Computed values

formula & space group & method & result \\
\hline
KLiFeCl$_{4}$ & P2$_{1}$, No. 4 & r2SCAN+U+rVV10 & average Bader volume of K 22.0 Å3; average Bader volume of Li 3.5 Å3; average Bader volume of Fe 11.0 Å3; average Bader volume of Cl 30.1 Å3 \\
Y2IrCu3Ge4 & P-4m2 & r2SCAN meta-GGA & Re ε$_{r}$ at 633 nm wavelength -3.8; imaginary permittivity ε″ at 633 nm 16 \\
NaAgPbBr$_{4}$ & Imma, No. 74 & r2SCAN+rVV10 & electric field gradient (EFG) V$_{zz}$ at sodium nuclei 0.28 ×10²¹ V/m²; Na-site field-gradient asymmetry parameter 0.23; Na quadrupolar coupling constant C$_{Q}$ (absolute value) 0.692 MHz; frequency of the uppermost Na NQR line 0.349 MHz; electric field gradient (EFG) V$_{zz}$ at silver nuclei -5.19 ×10²¹ V/m²; Ag-site field-gradient asymmetry parameter 0.30 \\
Ba2Mg4In3Al & P-4m2 & r2SCAN meta-GGA & V/N 29.3 Å³/atom \\